{"formula": "BrI2NbO", "sg": "C2/m, monoclinic", "case": "at 4 gigapascals", "xc": "HSE06+D3", "V/N [A^3/atom]": 26}
{"formula": "HfS8SiTiZr", "sg": "I-4, tetragonal", "xc": "AM05", "V/N [A^3/atom]": 19}
{"formula": "Au3GaLa4", "sg": "Pmm2, orthorhombic", "xc": "mBEEF", "V/N [A^3/atom]": 27}
{"formula": "AlFe2Ge", "sg": "Fmm2, orthorhombic", "xc": "PET-OMat-S (machine-learned potential)", "V/N [A^3/atom]": 12}